Calculated properties

## CH3CH2OH(ads) → CH3CHOH(ads) + H(ads) on Ru(0001) at an O precoverage of 9.8 nm⁻², 1.02 nm² cell
harmonic transition-state theory on rev-vdW-DF2 results
remark: this method missed its lab check on clean surfaces' barriers; the barrier may be too high, as the path starts above the reactants' lowest state; any barrier to entering the layer is left out
log10 of the reaction probability per collision from the gas (300 °C, if the layer doesn't block it): -3.5

## the reaction Rh(C2H4)2(acac)* → Rh(CH3C(O)CHC(CH2)O)(C2H4)2* + H* on Rh(211) precovered with 7.9 O per nm², 1.78 nm² cell, acac: acetylacetonate
harmonic transition-state theory on r2SCAN+rVV10//rev-vdW-DF2 results
remark: the same calculation in rev-vdW-DF2 missed its lab check on clean surfaces' barriers; the surface itself rearranges; any barrier to entering the layer is left out; the slab's lower magnetic state isn't used; may be too fast, as any rise to the separated fragments isn't counted
log10 of the reaction probability per collision from the gas (300 °C, if the layer doesn't block it): -1.2